Calculated properties

Task: estimate the PBEsol result for the (0 1 0) facet of monoclinic Ru3Pt2Ni [Cm] (8.1 Å thick film).
Answer: γ_surf 3.01 J/m^2

Task: estimate the SevenNet-0 (machine-learned potential) result for Hf2CuGe2 [C2/m].
Answer: G_H 29.57 GPa, Hill-averaged Young's modulus 82.47 GPa, Poisson's ratio from the Hill-averaged bulk and shear moduli 0.394, isotropic aggregate V_P 3.918 km s⁻¹, aggregate shear-wave velocity V_S 1.637 km s⁻¹ and Debye temperature from elastic constants 214.3 K

Q: What does HSE03 give for a 2D sheet of InGaTe2 (remark: doubtful)?
A: The conduction band minimum below the vacuum level is 3.90 eV.

Q: What does PBEsol give for a Na dopant on a Fe site (Na_Fe) in α-bismuth ferrite (1 of 8 replaced)?
A: The substitution energy E_sub is 0.02 eV.